Calculated properties

formula & space group & system & method & remark & result \\
\hline
cubic BAs & F4̄3m & Zr on B's site at the coherent twin boundary on (111), rotational twin, q = +1, referenced to the corresponding bulk site on the polar fault's low-energy side & PBEsol on rescaled r2SCAN geometries (VASP) & not checked against measurements; uncertain by about 0.005 eV from the potential step across the fault & site energy (1.1 Å from the fault's middle towards the anion face, in hexagonal stacking) 0.229 eV; site energy (1.7 Å from the fault's middle towards the cation face, in cubic stacking) -0.037 eV \\
cubic InAs & F4̄3m & Fe on In's site at the intrinsic stacking fault on (111), charge state 0, relative to its bulk site & r2SCAN (VASP) & not checked against measurements & site energy (0.4 Å from the fault's middle towards the cation face, in hexagonal stacking) -0.007 eV; site energy (3.1 Å from the fault's middle towards the anion face, in hexagonal stacking) -0.011 eV; site energy (4.0 Å from the fault's middle towards the cation face, in cubic stacking) 0.003 eV; site energy (11.1 Å from the fault's middle towards the cation face, in cubic stacking) 0.000 eV \\